When MgAl₂GeN₄ (100) [I4̄2m] (6.8 Å film) is calculated with PBEsol, the work function is 5.9 eV.
We ran r2SCAN+rVV10 on Al_Sn (site 2 of 4) in a sheet of HfSn₄SSe₉ (25% Al) and found that its work function is 6.3 eV.
We ran HSE06 on LaNi₂SbN (100) [Cmcm] (5.6 Å film) and found that its work function is 4.1 eV.
We ran PBEsol on Sr₄RhAg₂ (110) [C2/m] (4.4 Å film) and found that its work function is 2.4 eV.
When Sr₂MgIn₂ (100) [P4/mbm] (7.9 Å film) is calculated with HISS, the work function is 2.6 eV.
When Ru₄RhPt₃ (110) [P4mm] (3.8 Å film) is calculated with r²SCAN, the work function is 5.3 eV.
We ran vdW-DF3-opt1 on the (001) surface of HfNi4P2 [P42/mnm] (8.8 Å film) and found that its work function is 4.8 eV.
We ran PBEsol on Mg₂NbPd₃ (101) [P4/mmm] (8.5 Å film) and found that its work function is 4.0 eV.
When IrGaGe₂ (110) [Cmcm] (7.1 Å film) is calculated with HSEsol (remark: doubtful), the work function is 4.5 eV.
When Ni₃CuAl₃ (112̄0) [R3m] (6.7 Å film) is calculated with HSE06, the work function is 4.2 eV.
We ran r2SCAN+SOC on YPt₂GaGe (100) [P4/nmm] (6.2 Å film) and found that its work function is 4.2 eV.
When CaRuCoSi₂ (100) [I4̄m2] (10.0 Å film) is calculated with PBEsol, the work function is 4.3 eV.
We ran HSE06 on YSc₂Al₆ (101̄0) [P6/mmm] (20.1 Å film) and found that its work function is 4.4 eV.
When the (110) surface of VIr2Zn [P4/mmm] (5.9 Å film) is calculated with r2SCAN+SOC, the work function is 5.0 eV.
When IrRh₂Pt (112̄0) [R3̄m] (5.4 Å film) is calculated with PBEsol, the work function is 5.1 eV.
We ran r²SCAN on a (110)-oriented slab of GaSnBi (about 12 Å thick) and found that its work function is 4.1 eV.